Simulation summary

When monoclinic TaTiSi$_{4}$ [No. 8] is calculated with HISS, the calculated energy band gap is 0.00 eV.